First-principles data

| Compound | Space group | Theory | Result |
|---|---|---|---|
| Mn3Fe2Sb(PO4)6 | P1 | hybrid DFT (HSE06) | largest unsigned sphere-projected magnetic moment among iron sites 3.47 μB; largest unsigned sphere-projected magnetic moment among manganese sites 3.31 μB |
| Y3FeAg | P21/m | DFT (r2SCAN) | mean Bader basin volume V$_{Bader}$ of Y 20.8 Å3; mean Bader basin volume V$_{Bader}$ of Fe 26.9 Å3; mean Bader basin volume V$_{Bader}$ of Ag 37.5 Å3 |
| triclinic VBiCaO$_5$ | P$\bar{1}$, triclinic | DFT (r2SCAN) | distance between the nearest vanadium and oxygen atoms 1.68 Å; distance between the nearest bismuth and oxygen atoms 2.11 Å; distance between the nearest calcium and oxygen atoms 2.33 Å |
| monoclinic NiFe$_6$Ge | C2/m, monoclinic | DFT (r2SCAN) | d ln M/d ln V 0.69; bulk modulus −V(∂P/∂V) 159 GPa |
| orthorhombic Ir$_2$MgY$_2$ | Immm, orthorhombic | DFT (r2SCAN) | mean Bader basin volume V$_{Bader}$ of Y 15.7 Å3; mean Bader basin volume V$_{Bader}$ of Mg 6.8 Å3; mean Bader basin volume V$_{Bader}$ of Ir 33.1 Å3 |
| orthorhombic AlTaB | Cmcm, orthorhombic | DFT (r2SCAN) | real part of the dielectric constant at a wavelength of 633 nm 12; imaginary part of the dielectric constant at a wavelength of 633 nm 11 |
| triclinic C$_{32}$H$_{36}$AsClNO$_4$Rh | P1, triclinic | hybrid DFT (HSE06) | calculated energy band gap 4.0 eV |
| monoclinic RbCs$_2$O | C2/m, monoclinic | r²SCAN+rVV10 | electric field gradient V$_{zz}$ at Cs 13.2 ×10²¹ V/m²; cesium electric field gradient (EFG) asymmetry parameter 0.26; unsigned quadrupole coupling constant (QCC) of Cs 1.10 MHz; highest zero-field quadrupole resonance frequency of the Cs nuclei 0.233 MHz; electric field gradient V$_{zz}$ at Rb 9.39 ×10²¹ V/m²; rubidium electric field gradient (EFG) asymmetry parameter 0.22 |
| orthorhombic Zn$_8$Rh$_2$Ni | Immm, orthorhombic | DFT (r2SCAN) | formation energy per atom -0.3 eV atom⁻¹ |
| monoclinic PdCsS | C2/m, monoclinic | r²SCAN+rVV10 | formation energy per atom -0.9 eV atom⁻¹ |
| cubic Mn$_4$MgCu$_3$O$_{12}$ | Im$\bar{3}$, cubic | r²SCAN+U | electron effective mass 1.10 m₀ |
| fluorite protactinium dioxide | - | DFT (r2SCAN) | Im ε$_{inter}$ at ħω = 3 eV 0.37; Im ε$_{inter}$ at ħω = 5 eV 0.41 |
| orthorhombic GaInPd | Pnma, orthorhombic | DFT (r2SCAN) | N(E$_F$) 0.32 per eV per atom |
| cubic IrCs$_3$H$_6$ | Fm$\bar{3}$m, cubic | hybrid DFT (HSE06) | calculated smallest valence-to-conduction band separation at the same k-point 4.17 eV; calculated energy gap including spin-orbit interaction 3.78 eV; calculated lowest direct bandgap including spin-orbit interaction 3.78 eV |
| Nb2AuTe4 | C2/m, monoclinic | r²SCAN+rVV10 | distance between the nearest gold and tellurium atoms 2.72 Å; distance between the nearest niobium and tellurium atoms 2.76 Å |
| benitoite-type BaSi$_4$O$_9$ | - | r²SCAN shifted to the HSE06 gap | static refractive index n(0) 1.63; optical dielectric constant 2.67; refractive index at a wavelength of 589 nm 1.65; long-wavelength refractive-index anisotropy 0.012; birefringence Δn at 589 nm 0.013; ν$_d$ 82 |